Computed values

AgCuI4Mg [Aem2, no. 39] by PET-OMat-S (machine-learned potential) → enthalpy of formation -0.67 eV per atom
Al4CdP4Te [R3m, no. 160] by PET-OMat-S (machine-learned potential) → cell volume per atom 23.2 Å³ per atom